Calculated properties

Task: estimate the ωB97M-V//ωB97X-D3(BJ) result for gaseous Lu(OH)2 (name: dihydroxolutetium).
Answer: Lu 6s share of the extra electron's orbital in the relaxed anion 71 %, Lu 5d share of the extra electron's orbital in the relaxed anion 6 %, share of the extra electron's orbital in the relaxed anion that lies outside the free atoms' occupied shells 19 % and root-mean-square radius of the extra electron's orbital in the relaxed anion 2.6 Å